Q: What does r2SCAN+rVV10 give for a C atom (bonded to 3 H and Si; one of 3 alike) of intact adsorbed SiMe3(NMe2) on fluorinated monoclinic HfO2(-111) surface (18.3 F/nm²) (coverage 0.76 per nm²) (remark: the surface is metastable, as it has a lower form; a bond of the surface opens)?
A: The bonded C–H distance is 1.09 Å, the bonded C–Si distance is 1.86 Å and the vertical distance above the highest heavy atom of the adsorbate-free surface is 2.1 Å.

Q: What does DD-PBE0 on HSE06 geometries give for Mg incorporated on the Al sublattice adjacent to a H interstitial in α-alumina (charge -1, spin 1/2, about C3 symmetry, nucleus: Al with 6 O at 1.86 to 1.98 Å, 3.66 Å from the atom with the most spin, mean of 3 alike) (remark: this charge is never the stable one; the isotropic part lacks core polarization)?
A: The a_iso(²⁷Al) is 4.70 MHz and the ²⁷Al dipolar hyperfine coupling b (A∥ = a_iso + 2b) is 0.68 MHz.

Q: What does r2SCAN on HSE06 geometries give for antisite Zn on the Ga sublattice adjacent to antisite Zn on the Ga sublattice in IGZO (InGaZnO4) (P2/m, #10) (Ga and Zn ordered in rows, charge +1, spin 3/2, about Cs symmetry, nucleus: O with 1 Ga at 1.92 Å and 2 Zn at 2.04 to 2.07 Å, 3.48 Å from the atom with the most spin, mean of 2 alike)?
A: The ¹⁷O nuclear quadrupole coupling e²Qq/h is -4.66 MHz and the atomic spin population (Voronoi partitioning) is 0.460 electrons.

Q: What does r2SCAN+rVV10 give for a Pbcn ZrO2 (101) slab in vacuum (7 cation layers) (indexed on a 5.0 × 5.6 × 5.2 Å cell, bare) (remark: not checked against measurements; the Pbcn crystal isn't quite a minimum)?
A: The average metal–oxygen bond distance for O bonded to 2 cations on the side with the higher vacuum level is 2.02 Å, the average net Bader charge of O with 2 cation neighbors at the face with the higher E_vac is -1.26 e, the average metal–oxygen bond distance for O bonded to 3 cations on the side with the higher vacuum level is 2.14 Å and the average net Bader charge of O with 3 cation neighbors at the face with the higher E_vac is -1.32 e.

Q: What does HSE06 (relaxed in HSE06) give for the N_O defect in a-In-Ga-O (In/Ga = 3/1) (at an O site originally bonded to Ga at 1.81 Å, Ga at 1.99 Å, In at 2.10 Å, Fermi level at the conduction band minimum, against ½N2 and ½O2) (remark: a learned potential made the glass; not checked against measurements, and a related check on crystals missed; one site in one model; includes a lasting rearrangement of the glass)?
A: The E_form, charge state -1 is 3.88 eV.

Q: What does scalar-relativistic CCSD(T) give for the isolated neutral Fe–Re diatomic system (lowest electronic state found, relative to the separate atoms) (remark: not checked against measurements; lacks spin-orbit coupling, which matters here; less sure, as one determinant describes the pair poorly)?
A: The interaction potential at an internuclear distance of 1.6 Å is 4.361 eV and the interaction potential at an internuclear distance of 1.8 Å is 1.717 eV.

Task: estimate the DFT (PBEsol) result for Heusler InNi2Mg (Fm-3m, #225) (remark: not checked against measurements).
Answer: ballistic-limit conductance per cross-sectional area, current crossing the (001) plane 0.979 ×10¹⁵ S/m², ballistic-limit conductance per cross-sectional area, current crossing the (110) plane 0.998 ×10¹⁵ S/m², ballistic-limit conductance per cross-sectional area, current crossing the (111) plane 1.04 ×10¹⁵ S/m² and direction-averaged specific Sharvin conductance 1.00 ×10¹⁵ S/m²

Task: estimate the r2SCAN on PBEsol geometries result for randomly distributed Si_Hf substitutional defects in hafnium monosilicide (HfSi) (Pnma, #62) (6.2 per 100 lattice sites, or 12% of the Hf sites) (remark: many defects may have changed form on relaxing; not fully relaxed).
Answer: rough proportion of the projected density of states (PDOS) at the Fermi energy due to hafnium 80 % and rough proportion of the projected density of states (PDOS) at the Fermi energy due to silicon 20 %